| Formula | Case | Theory | Remark | Result |
|---|---|---|---|---|
| monoclinic ZrO2, space group P21/c, doped with magnesium (9.38% of cation sites) and containing 4.69% compensating oxygen vacancies | cell and ions relaxed to zero stress, single Zr29Mg3O61 SQS cell | r2SCAN+rVV10 | - | Mg effective coordination number 5.5; mean interatomic distance from Mg to its bonded neighbors 2.093 Å; Zr effective coordination number 6.5; mean interatomic distance from Zr to its bonded neighbors 2.131 Å; O effective coordination number 3.4; mean interatomic distance from O to its bonded neighbors 2.130 Å |
| polar Pca2₁ phase of Hf0.5Zr0.5O2 with 3.12 cat.% Mg and compensating vacancies on 1.56% of O sites | (001) film, 0% biaxial strain, one Zr16Hf15MgO63 SQS | r2SCAN+rVV10 | - | Mg effective coordination number 5.5; mean interatomic distance from Mg to its bonded neighbors 2.106 Å; Hf effective coordination number 6.7; mean interatomic distance from Hf to its bonded neighbors 2.128 Å; Zr effective coordination number 6.7; mean interatomic distance from Zr to its bonded neighbors 2.143 Å |
| Mg-doped anatase TiO2 with 1 Mg substituting for Ti and 1 oxygen vacancy per 16 formula units | lowest in energy of the configurations tested, no applied stress, space group Pm | r2SCAN+rVV10 | not checked against measurements | effective coordination number (ECoN) of Mg 4.9; max. Mg displacement from ideal site 0.19 Å; max. O displacement from ideal site 0.64 Å |
| monoclinic HfO2, space group P21/c, doped with magnesium (6.25% of cation sites) and containing 3.12% compensating oxygen vacancies | coherent with the (111) plane of the polar phase at +2% biaxial strain, in its own most stable orientation, one SQS supercell (Hf30Mg2O62) | r2SCAN+rVV10 | - | Mg effective coordination number 5.7; mean interatomic distance from Mg to its bonded neighbors 2.104 Å; Hf effective coordination number 6.6; mean interatomic distance from Hf to its bonded neighbors 2.118 Å; O effective coordination number 3.4; mean interatomic distance from O to its bonded neighbors 2.117 Å |
| antipolar orthorhombic (Pbca) ZrO2 with Mg on 3.12% of the cation sites and compensating vacancies on 1.56% of the O sites | clamped to the polar phase's (111) plane at -2% biaxial strain, in its own lowest orientation, one quasi-random Zr31MgO63 cell | r2SCAN+rVV10 | - | Mg effective coordination number 5.8; mean interatomic distance from Mg to its bonded neighbors 2.109 Å; Zr effective coordination number 6.7; mean interatomic distance from Zr to its bonded neighbors 2.134 Å; O effective coordination number 3.4; mean interatomic distance from O to its bonded neighbors 2.132 Å |
| monoclinic HfO2, space group P21/c, doped with magnesium (3.12% of cation sites) and containing 1.56% compensating oxygen vacancies | coherent with the (001) plane of the polar phase at +1% biaxial strain, in its own most stable orientation, one SQS supercell (Hf31MgO63) | r2SCAN+rVV10 | - | Mg effective coordination number 5.8; mean interatomic distance from Mg to its bonded neighbors 2.124 Å; Hf effective coordination number 6.7; mean interatomic distance from Hf to its bonded neighbors 2.129 Å; O effective coordination number 3.4; mean interatomic distance from O to its bonded neighbors 2.130 Å |
| polar orthorhombic (Pca21) ZrO2 with Mg on 3.12% of the cation sites and compensating vacancies on 1.56% of the O sites | stress-free, one quasi-random Zr31MgO63 cell | r2SCAN+rVV10 | - | Mg effective coordination number 5.5; mean interatomic distance from Mg to its bonded neighbors 2.106 Å; Zr effective coordination number 6.7; mean interatomic distance from Zr to its bonded neighbors 2.143 Å; O effective coordination number 3.4; mean interatomic distance from O to its bonded neighbors 2.141 Å |
| wurtzite ZnO with 25% Mg on the cation sublattice, the Mg atoms filling neighboring basal planes in turn | unstrained Zn36Mg12O48 supercell | r2SCAN+rVV10 | - | Mg effective coordination number 4.0; mean interatomic distance from Mg to its bonded neighbors 1.959 Å; Zn effective coordination number 4.0; mean interatomic distance from Zn to its bonded neighbors 1.970 Å; O effective coordination number 4.0; mean interatomic distance from O to its bonded neighbors 1.968 Å |
| rock-salt MgO with 4 Be for Mg in 16 formula units | one quasi-random cell, (001) film clamped to the lattice of VN, space group P1 | r2SCAN+rVV10 | not checked against measurements | effective coordination number (ECoN) of Mg 5.8; max. Mg displacement from ideal site 0.24 Å; max. O displacement from ideal site 0.29 Å |
| anatase-type TiO2 with Ti-site co-doping by 4 Mg and 8 Ta per 12 formula units | lowest-energy configuration found, relaxed to zero stress, space group P-1 | r2SCAN+rVV10 | not checked against measurements | effective coordination number (ECoN) of Mg 5.8; max. Mg displacement from ideal site 0.07 Å; max. O displacement from ideal site 0.13 Å |